PbRa₃O₅ [No. 130] by r2SCAN -> mass that the first step gives off as O2 1.7 %
Be₄OF₆ [No. 5] by r2SCAN -> electronic permittivity by r2SCAN 1.99
LiOCN [R3m] by r2SCAN -> net moment 0.00 μB per atom
Mn6Co6BP5 [P-62m] by r2SCAN (remark: the magnetic order is undecided) -> largest atomic moment 3.14 μB, magnetisation 1.28 T, size of the spin polarisation at Fermi level 54 %, lead of parallel spins over the best other order 1 meV per magnetic atom